DFT results

1. CsHo(SeO4)2 (P-3): r2SCAN meta-GGA n(O 2p) per atom summed over filled states 4.9, normalized first moment of the occupied O 2p projected density of states about the VBM -1.82 eV
2. Ba₂ZnSe₂F₂ (P-4m2, #115): r2SCAN shifted to the HSE06 gap n_o(589 nm) 2.29, real part of the refractive index for E ∥ c at 589 nm 2.17
3. TlBaPSe₄ (P2₁/m, #11): r2SCAN+rVV10 density-of-states mass of conduction electrons 0.62 mₑ, 300 K effective density of conduction-band states N_C 1.2e+19 cm^-3, energy of the next conduction band above the lowest one 0.79 eV, effective mass (holes) 0.82 mₑ, m*_DOS,h 2.3 mₑ, hole effective density of states (Nv) at 300 K 8.9e+19 cm^-3
4. C₈H₁₆N₄O₂ (P2₁/c, #14): r2SCAN+rVV10 V_zz at the O nucleus -18.7 ×10²¹ V/m², oxygen electric field gradient (EFG) asymmetry parameter 0.88, abs(C_Q) for O 11.5 MHz, highest NQR transition frequency for O 3.11 MHz
5. CoNi₂AgN (P4/mmm, #123): r2SCAN+SOC orbital moment μ_L of Ag for spins parallel to the a axis -0.003 μ_B, orbital moment μ_L of N for spins parallel to the a axis 0.004 μ_B
6. VMo₄Cr (P4/mmm, #123): r2SCAN meta-GGA n(V 3d) per atom summed over filled states 3.8, mean energy of the filled vanadium 3d states measured from the Fermi level -1.90 eV, n(Mo 4d) per atom summed over filled states 5.2, mean energy of the filled molybdenum 4d states measured from the Fermi level -2.71 eV, n(Cr 3d) per atom summed over filled states 5.1, mean energy of the filled chromium 3d states measured from the Fermi level -2.18 eV
7. AuSnTe₄ (P2/m, #10): r2SCAN+rVV10 N(E_F) with SOC 0.39 per eV per atom
8. UCo₂Si₂ (I4/mmm, #139): r2SCAN meta-GGA B_0 154 GPa